PtPd3La4P2As2O4 (space group Fmm2, orthorhombic)
functional: MS-B86bl
remark: doubtful: it includes the strain energy of another functional's geometry
energy of mixing from La2Pd2PAsO2 and La2Pt2PAsO2 in the P4mm structure: -6.095 meV/atom